Fe3Pb (P63/mmc, hexagonal); PBEsol; E_f 0.30 eV per atom
Ga3AlSeTe5 (Cm); BEEF-vdW (remark: doubtful: it includes the strain energy of another functional's geometry); E_f -0.38 eV per atom
Zn2Sn2SbP3 (C2, monoclinic); r²SCAN; E_f -0.20 eV per atom
PbSi4C5 (I-4, tetragonal); LDA (remark: doubtful: it includes the strain energy of another functional's geometry); E_f 0.11 eV per atom
PbCd4Te2Se3 (Cm); PET-MAD-S 1.6 (machine-learned potential); E_f -0.62 eV per atom
Ti6WO12 (R-3, rhombohedral); r²SCAN; E_f -2.99 eV per atom
RbCa3ZnPAs2 (Pmm2, orthorhombic); PET-OMAD-S (machine-learned potential); E_f -0.73 eV per atom
InAl3N3Sb (Pm); optB86b-vdW (remark: doubtful: it includes the strain energy of another functional's geometry); E_f -0.58 eV per atom